Compound	Case	Theory	Remark	Intrinsic-atomic-orbital (IAO) charge of P (ground state) [e]
HfO2/SiO2 on Si0.75Ge0.25(001) strained to Si	added P atom (bonded to 1 O at 1.63 Å and 2 Ge at 2.36 Å; 0.3 Å into the Si0.75Ge0.25 from the Si0.75Ge0.25/SiO2 interface at the channel's lower face) at a Si dangling bond (backed by two Ge and one O) with P in place of the Si (charge 0; 0.3 Å into the Si0.75Ge0.25 from the Si0.75Ge0.25/SiO2 interface at the channel's lower face) in a stack	HSE06 hybrid DFT	one small model of the interface; the alloy is an ordered stand-in	0.41